First-principles data

compound & symmetry & case & theory & remark & result \\
\hline
clean InN (11-20) facet & - & reaction GaCl3(g) → GaCl2* + Cl* (dissociative adsorption; GaCl2 goes to the In atom and Cl to the N atom) at two bonded surface atoms (bare In and bare N), surface supercell of 1.40 nm² & rev-vdW-DF2//r2SCAN+rVV10 & not checked against measurements; other bonds change too & reaction energy (from the separated reactants to the product) -1.69 eV \\
monoclinic HfO2 & - & In atom occupying a Hf lattice site neighboring a Cu interstitial defect, net charge +2 e & r²SCAN & - & Bader charge of O (mean over 2 atoms 1.6 Å from the defect's centre) -1.15 e; Bader charge of O (one atom 2.1 Å from the defect's centre) -1.34 e; Bader charge of O (one atom 2.4 Å from the defect's centre) -1.34 e; Bader charge of O (one atom 2.7 Å from the defect's centre, the lower in value of 2 sorts there) -1.29 e; Bader charge of O (one atom 2.7 Å from the defect's centre, the higher in value of 2 sorts there) -1.17 e; Bader charge of O (one atom 2.8 Å from the defect's centre) -1.18 e \\
H2O2-induced Sn–N bond breaking without O–O dissociation at an oxidized tin nitride surface in water (cluster model: Sn(OH)3-NHSn(OH)3) & - & 3 added explicit waters, c(etchant) = 1 mol/L, via initial addition of the new group to the metal & ωB97M-V/SMD//B3LYP-D4 & this method missed its lab check; the change with temperature is unreliable; the metal has fewer neighbors than in many solids, so may react far more easily than its film; the metal may hold too few waters; ωB97M-V's barriers on metals are below measured ones; forms with a further bridge, which can be much lower, were left out & Gibbs energy barrier at 80 °C (largest rise from the reactants or any minimum reached first) 59.2 kJ/mol; log10 of the Eyring rate per bond in s⁻¹ (80 °C, 1 mol/L of etchant) 4.1 \\
amorphous In-Ga-Zn oxide (In:Ga:Zn = 3:1:1) & - & O atom (bonded to 3 In; 1.91 Å from the defect) at interstitial H (charge +1; as a hydroxyl; nearest metals Ga at 2.4 Å, In at 2.6 Å, Ga at 2.6 Å, In at 2.9 Å and In at 2.9 Å) & LAK on r2SCAN geometries & such values missed their lab check; a learned potential made the glass & quadrupole coupling C_Q of ¹⁷O 4.06 MHz \\
HfSiO4 & I41/amd & F on O's site next to Y on Hf's site, charge +1, spin 1/2, about Cs symmetry, nucleus: F with 1 Si at 1.66 Å, 1 Y at 2.30 Å and 1 Hf at 2.51 Å, part of the defect, 4.33 Å from the atom with the most spin & HSE & - & net spin on the atom (in its Voronoi cell) 0.000 electrons \\
an O vacancy near the interface of amorphous Al2O3 on ZnO(11-20) & - & 0.8 Å into the amorphous Al2O3 from interface 2, at a site bonded to 2 Al + 1 Zn, Fermi level at the VBM of ZnO, against O2 molecules & HSE & one site in one model; includes a wider rearrangement of the stack; not converged with the cell's size; a lower structure may be missing; not checked against measurements & formation energy (charge +2) -0.20 eV \\
wurtzite AlN & - & S atom occupying a N lattice site neighboring a Zr atom occupying an Al lattice site, charge 0, spin 1, about C3v symmetry, nucleus: S with 3 Al at 2.19 Å and 1 Zr at 2.43 Å, part of the defect, 2.43 Å from the atom with the most spin & HSE & the isotropic part lacks core polarization & isotropic ³³S hyperfine coupling a -11.2 MHz; axial ³³S hyperfine coupling b (A∥ = a + 2b) -0.58 MHz \\
amorphous In-Ga-O with In:Ga = 1:5 & - & Ga atom (bonded to 5 O; 3.44 Å from the defect) at interstitial H (charge -1; as H on metal; nearest metals Ga at 1.6 Å, In at 2.0 Å, In at 3.3 Å, Ga at 3.4 Å and Ga at 3.5 Å) & r²SCAN & not checked against measurements; a learned potential made the glass; usually not the lowest form at this charge; without the cell's charged background, about 0.2 eV higher per unit of positive charge; with the core hole its sign may differ & initial-state Ga 1s binding-energy shift (relative to its element's mean in the defect-free film) -0.39 eV; initial-state Ga 1s binding-energy shift (relative to the same atom without the defect) -0.01 eV \\